First-principles data

CaCo2Si2 (I4/mmm), r2SCAN structure | DFT-PBEsol | ballistic conductance per unit area across the (001) plane: 0.560 ×10¹⁵ S/m² | ballistic conductance per unit area across the (100) plane: 0.463 ×10¹⁵ S/m² | ballistic conductance per unit area across the (110) plane: 0.461 ×10¹⁵ S/m² | ballistic conductance per unit area across the (101) plane: 0.485 ×10¹⁵ S/m² | ballistic conductance per unit area across the (111) plane: 0.467 ×10¹⁵ S/m²
low-temperature covellite (copper(II) sulphide), r2SCAN structure, axes a < b < c | LAK | ballistic conductance per unit area across the (001) plane: 0.143 ×10¹⁵ S/m² | ballistic conductance per unit area across the (100) plane: 0.427 ×10¹⁵ S/m² | ballistic conductance per unit area across the (010) plane: 0.419 ×10¹⁵ S/m² | ballistic conductance per unit area across the (110) plane: 0.418 ×10¹⁵ S/m² | ballistic conductance per unit area across the (101) plane: 0.417 ×10¹⁵ S/m² | ballistic conductance per unit area across the (011) plane: 0.391 ×10¹⁵ S/m²
SrPt$_{2}$Cd$_{4}$ (#136), r2SCAN structure | LAK | ballistic conductance per unit area across the (001) plane: 0.530 ×10¹⁵ S/m² | ballistic conductance per unit area across the (100) plane: 0.425 ×10¹⁵ S/m² | ballistic conductance per unit area across the (110) plane: 0.454 ×10¹⁵ S/m² | ballistic conductance per unit area across the (101) plane: 0.548 ×10¹⁵ S/m² | ballistic conductance per unit area across the (111) plane: 0.545 ×10¹⁵ S/m²
La$_{3}$Al$_{11}$ (#71), r2SCAN structure, axes a < b < c | r²SCAN + SOC | ballistic conductance per unit area across the (001) plane: 0.290 ×10¹⁵ S/m² | ballistic conductance per unit area across the (100) plane: 0.279 ×10¹⁵ S/m² | ballistic conductance per unit area across the (010) plane: 0.290 ×10¹⁵ S/m² | ballistic conductance per unit area across the (110) plane: 0.283 ×10¹⁵ S/m² | ballistic conductance per unit area across the (101) plane: 0.280 ×10¹⁵ S/m² | ballistic conductance per unit area across the (011) plane: 0.296 ×10¹⁵ S/m²
body-centered cubic strontium, r2SCAN structure | r²SCAN + SOC | ballistic conductance per unit area across the (001) plane: 0.287 ×10¹⁵ S/m² | ballistic conductance per unit area across the (110) plane: 0.275 ×10¹⁵ S/m² | ballistic conductance per unit area across the (111) plane: 0.274 ×10¹⁵ S/m²
Hf$_{5}$Ir$_{3}$ (#193), r2SCAN structure | DFT-r2SCAN | ballistic conductance per unit area across the (0001) plane: 0.445 ×10¹⁵ S/m² | ballistic conductance per unit area across the (10$\bar{1}$0) plane: 0.275 ×10¹⁵ S/m² | ballistic conductance per unit area across the (11$\bar{2}$0) plane: 0.274 ×10¹⁵ S/m² | ballistic conductance per unit area across the (10$\bar{1}$1) plane: 0.409 ×10¹⁵ S/m²
LiGa (#227), r2SCAN structure | DFT-PBEsol | ballistic conductance per unit area across the (001) plane: 0.187 ×10¹⁵ S/m² | ballistic conductance per unit area across the (110) plane: 0.183 ×10¹⁵ S/m² | ballistic conductance per unit area across the (111) plane: 0.177 ×10¹⁵ S/m²
SrAg (Pnma), r2SCAN structure, axes b < c < a | r²SCAN + SOC | ballistic conductance per unit area across the (111) plane: 0.342 ×10¹⁵ S/m²
LaRuSi$_{3}$ (#107), r2SCAN structure | DFT-HSE06 | ballistic conductance per unit area across the (001) plane: 0.518 ×10¹⁵ S/m² | ballistic conductance per unit area across the (100) plane: 0.388 ×10¹⁵ S/m² | ballistic conductance per unit area across the (110) plane: 0.368 ×10¹⁵ S/m² | ballistic conductance per unit area across the (101) plane: 0.414 ×10¹⁵ S/m² | ballistic conductance per unit area across the (111) plane: 0.387 ×10¹⁵ S/m²
delafossite palladium cobalt oxide (#166), r2SCAN structure | DFT-PBEsol | ballistic conductance per unit area across the (0001) plane: 0.0373 ×10¹⁵ S/m² | ballistic conductance per unit area across the (10$\bar{1}$0) plane: 0.401 ×10¹⁵ S/m² | ballistic conductance per unit area across the (11$\bar{2}$0) plane: 0.434 ×10¹⁵ S/m² | ballistic conductance per unit area across the (10$\bar{1}$1) plane: 0.397 ×10¹⁵ S/m²
Heusler Ni$_{2}$ZrAl, r2SCAN structure | r²SCAN + SOC (remark: the lattice has imaginary phonons at 295 K in one or more functionals) | ballistic conductance per unit area across the (001) plane: 0.689 ×10¹⁵ S/m² | ballistic conductance per unit area across the (110) plane: 0.771 ×10¹⁵ S/m² | ballistic conductance per unit area across the (111) plane: 0.834 ×10¹⁵ S/m²
A15 Mo$_{3}$Ir | TASK (remark: not checked against measurements; the lattice has imaginary phonons at 295 K in one or more functionals) | ballistic conductance per unit area across the (001) plane: 0.760 ×10¹⁵ S/m² | ballistic conductance per unit area across the (110) plane: 0.838 ×10¹⁵ S/m² | ballistic conductance per unit area across the (111) plane: 0.889 ×10¹⁵ S/m² | average Sharvin conductance per unit area over all plane orientations: 0.838 ×10¹⁵ S/m²
L12 NbZn3 (Pm-3m) | DFT-HSE06 (remark: not checked against measurements) | ballistic conductance per unit area across the (001) plane: 0.492 ×10¹⁵ S/m² | ballistic conductance per unit area across the (110) plane: 0.506 ×10¹⁵ S/m² | ballistic conductance per unit area across the (111) plane: 0.481 ×10¹⁵ S/m² | average Sharvin conductance per unit area over all plane orientations: 0.502 ×10¹⁵ S/m²
TiRuSi (#46), r2SCAN structure, axes c < a < b | DFT-r2SCAN | ballistic conductance per unit area across the (111) plane: 0.236 ×10¹⁵ S/m²
L12 scandium trialuminide (#221) | RPBE (remark: not checked against measurements) | ballistic conductance per unit area across the (001) plane: 0.573 ×10¹⁵ S/m² | ballistic conductance per unit area across the (110) plane: 0.564 ×10¹⁵ S/m² | ballistic conductance per unit area across the (111) plane: 0.539 ×10¹⁵ S/m² | average Sharvin conductance per unit area over all plane orientations: 0.562 ×10¹⁵ S/m²
TiCr$_{2}$ (#227), r2SCAN structure | DFT-PBEsol | ballistic conductance per unit area across the (001) plane: 0.595 ×10¹⁵ S/m² | ballistic conductance per unit area across the (110) plane: 0.604 ×10¹⁵ S/m² | ballistic conductance per unit area across the (111) plane: 0.599 ×10¹⁵ S/m²
Zr$_{5}$Ge$_{3}$ (#193), r2SCAN structure | LAK | ballistic conductance per unit area across the (0001) plane: 0.347 ×10¹⁵ S/m² | ballistic conductance per unit area across the (10$\bar{1}$0) plane: 0.231 ×10¹⁵ S/m² | ballistic conductance per unit area across the (11$\bar{2}$0) plane: 0.234 ×10¹⁵ S/m² | ballistic conductance per unit area across the (10$\bar{1}$1) plane: 0.321 ×10¹⁵ S/m²
ZrAu$_{3}$ (#59), r2SCAN structure, axes a < c < b | r²SCAN + SOC | ballistic conductance per unit area across the (111) plane: 0.479 ×10¹⁵ S/m²
beta-nickel monoaluminide, r2SCAN structure | DFT-PBEsol | ballistic conductance per unit area across the (001) plane: 0.992 ×10¹⁵ S/m² | ballistic conductance per unit area across the (110) plane: 1.03 ×10¹⁵ S/m² | ballistic conductance per unit area across the (111) plane: 1.08 ×10¹⁵ S/m²
Y$_{3}$Rh$_{2}$Si$_{3}$ (#63), r2SCAN structure, axes a < b < c | LAK | ballistic conductance per unit area across the (111) plane: 0.315 ×10¹⁵ S/m²
L12 TaRh$_{3}$, r2SCAN structure | DFT-r2SCAN | ballistic conductance per unit area across the (001) plane: 0.765 ×10¹⁵ S/m² | ballistic conductance per unit area across the (110) plane: 0.737 ×10¹⁵ S/m² | ballistic conductance per unit area across the (111) plane: 0.750 ×10¹⁵ S/m²
LaZn2 (Imma), r2SCAN structure, axes a < c < b | LAK | ballistic conductance per unit area across the (001) plane: 0.491 ×10¹⁵ S/m² | ballistic conductance per unit area across the (100) plane: 0.518 ×10¹⁵ S/m² | ballistic conductance per unit area across the (010) plane: 0.539 ×10¹⁵ S/m² | ballistic conductance per unit area across the (110) plane: 0.555 ×10¹⁵ S/m² | ballistic conductance per unit area across the (101) plane: 0.515 ×10¹⁵ S/m² | ballistic conductance per unit area across the (011) plane: 0.531 ×10¹⁵ S/m²
LaCuGe2 (Cmcm), r2SCAN structure, axes c < a < b | DFT-HSE06 | ballistic conductance per unit area across the (001) plane: 0.321 ×10¹⁵ S/m² | ballistic conductance per unit area across the (100) plane: 0.339 ×10¹⁵ S/m² | ballistic conductance per unit area across the (010) plane: 0.196 ×10¹⁵ S/m² | ballistic conductance per unit area across the (110) plane: 0.335 ×10¹⁵ S/m² | ballistic conductance per unit area across the (101) plane: 0.304 ×10¹⁵ S/m² | ballistic conductance per unit area across the (011) plane: 0.318 ×10¹⁵ S/m²
CaPtAl (#62), r2SCAN structure, axes b < a < c | DFT-r2SCAN | ballistic conductance per unit area across the (111) plane: 0.545 ×10¹⁵ S/m²
K$_{3}$Au$_{5}$Tl (#74), r2SCAN structure, axes a < c < b | DFT-r2SCAN | ballistic conductance per unit area across the (111) plane: 0.210 ×10¹⁵ S/m²
NbNiB2 (Pnma), r2SCAN structure, axes b < a < c | LAK | ballistic conductance per unit area across the (001) plane: 0.188 ×10¹⁵ S/m² | ballistic conductance per unit area across the (100) plane: 0.433 ×10¹⁵ S/m² | ballistic conductance per unit area across the (010) plane: 0.365 ×10¹⁵ S/m² | ballistic conductance per unit area across the (110) plane: 0.351 ×10¹⁵ S/m² | ballistic conductance per unit area across the (101) plane: 0.372 ×10¹⁵ S/m² | ballistic conductance per unit area across the (011) plane: 0.347 ×10¹⁵ S/m²
Zr2Ni12P7 (P-6), r2SCAN structure | LAK | ballistic conductance per unit area across the (0001) plane: 0.257 ×10¹⁵ S/m² | ballistic conductance per unit area across the (10$\bar{1}$0) plane: 0.141 ×10¹⁵ S/m² | ballistic conductance per unit area across the (11$\bar{2}$0) plane: 0.140 ×10¹⁵ S/m² | ballistic conductance per unit area across the (10$\bar{1}$1) plane: 0.246 ×10¹⁵ S/m²
ZrPdGe (Pnma), r2SCAN structure, axes b < a < c | r²SCAN + SOC (remark: its Fermi surface is small, so slight doping could change this greatly) | ballistic conductance per unit area across the (111) plane: 0.0452 ×10¹⁵ S/m²
BaPd2As2 (P4/mmm), r2SCAN structure | LAK | ballistic conductance per unit area across the (001) plane: 0.259 ×10¹⁵ S/m² | ballistic conductance per unit area across the (100) plane: 0.320 ×10¹⁵ S/m² | ballistic conductance per unit area across the (110) plane: 0.393 ×10¹⁵ S/m² | ballistic conductance per unit area across the (101) plane: 0.325 ×10¹⁵ S/m² | ballistic conductance per unit area across the (111) plane: 0.365 ×10¹⁵ S/m²
beta-zirconium monosilicide | DFT-r2SCAN (remark: not checked against measurements) | ballistic conductance per unit area across the (001) plane: 0.347 ×10¹⁵ S/m² | ballistic conductance per unit area across the (100) plane: 0.307 ×10¹⁵ S/m² | ballistic conductance per unit area across the (010) plane: 0.299 ×10¹⁵ S/m² | ballistic conductance per unit area across the (110) plane: 0.312 ×10¹⁵ S/m² | ballistic conductance per unit area across the (101) plane: 0.305 ×10¹⁵ S/m² | ballistic conductance per unit area across the (011) plane: 0.349 ×10¹⁵ S/m²
LiIr$_{3}$ (#44), r2SCAN structure, axes a < c < b | DFT-PBEsol | ballistic conductance per unit area across the (111) plane: 1.10 ×10¹⁵ S/m²
B31 rhodium monogermanide, r2SCAN structure, axes b < a < c | r²SCAN + SOC | ballistic conductance per unit area across the (001) plane: 0.428 ×10¹⁵ S/m² | ballistic conductance per unit area across the (100) plane: 0.306 ×10¹⁵ S/m² | ballistic conductance per unit area across the (010) plane: 0.773 ×10¹⁵ S/m² | ballistic conductance per unit area across the (110) plane: 0.687 ×10¹⁵ S/m² | ballistic conductance per unit area across the (101) plane: 0.353 ×10¹⁵ S/m² | ballistic conductance per unit area across the (011) plane: 0.712 ×10¹⁵ S/m²